r²SCAN+rVV10 predicts that the reaction AsH3(g) → AsH2* + H* (dissociative adsorption; AsH2 goes to the Ga atom and H to the N atom) at two top atoms that face each other across a trough (bare Ga and bare N) on clean (101̄0)-oriented GaN surface (1.32 nm² cell) has a bond distance of the new As-Ga bond in the product state of 2.45 Å and a bond distance of the new H-N bond in the product state of 1.02 Å.